## rhombohedral La6 O12 W1(11-20) (#148), top layer La, then O, from the bulk band edges
hybrid DFT (HSE06) results
ionization potential (IP): 4.51 eV

## vacancy-ordered double perovskite rubidium hexabromopalladate(3 3 1), top layer 2 Br (out of RbBr3), then RbBr (out of RbBr3) and Pd, from the bulk band edges
r2SCAN+rVV10 results
ionization potential (IP): 6.69 eV

## orthorhombic O4 Ta1 W1(1 1 1) (#65), top layer 2 O, then TaW, from the bulk band edges
hybrid DFT (HSE06) results
ionization potential (IP): 4.20 eV

## rhombohedral Ba1 C2 O6 Zn1(0001) (#148), top layer half a plane of Zn, then CO3, from the bulk band edges
DFT (r2SCAN) results
ionization potential (IP): 6.73 eV

## Gd2(C3H2O6)3·6H2O (R32), (0001) surface, ending in 3 H over 3 H and 3 O, from the bulk band edges
r2SCAN+rVV10 results
ionization potential (IP): 6.58 eV

## triclinic Ba1 P10 Si7(0 1 -1) (#1), top layer P, then Si and P, from the bulk band edges
hybrid DFT (HSE06) results
ionization potential (IP): 5.13 eV

## orthorhombic GST124 (GeSb2Te4) (#55), (0 1 0)-oriented surface, top layer Te, then Sb, from the bulk band edges
r2SCAN+rVV10 results
ionization potential (IP): 4.41 eV

## orthorhombic barium hydroxybromide (Ba(OH)Br) (#62), (0 0 1)-oriented surface, top layer Br, then BaH, from the bulk band edges
DFT (r2SCAN) results
ionization potential (IP): 6.40 eV